First-principles data

Within optB88-vdW//rev-vdW-DF2, the reaction MoF6* + Al* → MoF5* + AlF* on Mo(110) (remark: the same calculation in rev-vdW-DF2 missed its lab check; an adsorbed state has a lower form, perhaps behind a barrier; the barrier may be too low, as DFT didn't follow the whole path) is found to have an activation barrier from the separately adsorbed reactants of 0.20 eV.